Computed values

bare Cu(111) slab, reaction Ta(NtBu)(NMe2)3 → Ta(NtBu)(NMe2)2* + NMe2* (Ta(NtBu)(NMe2)3 = (tert-butylimido)tris(dimethylamido)tantalum) at a full inhibitor layer of butanethiol (bound by BuSH → C4H9S* + ½ H2; 6.1 per nm²), less one molecule per cell,, 1.48 nm² cell | r2SCAN+rVV10 (remark: not checked against measurements; a product has no bond to the surface, and might desorb; a surface atom is drawn up, over an unknown barrier; includes a rearrangement of the surface; the inhibitors move aside, over an unknown barrier) | reaction energy to the adsorbed products, relative to the separated reactants: 1.82 eV
bare W(110) slab, reaction Mo(NtBu)2(NMe2)2 → Mo(NtBu)2(NMe2)* + NMe2* (Mo(NtBu)2(NMe2)2 = bis(tert-butylimido)bis(dimethylamido)molybdenum) at a full inhibitor layer of aniline (bound by aniline → C6H6N* + ½ H2; 2.7 per nm²), less one molecule per cell,, 1.48 nm² cell | optB88-vdW//r2SCAN+rVV10 (remark: not checked against measurements) | reaction energy to the adsorbed products, relative to the separated reactants: -1.32 eV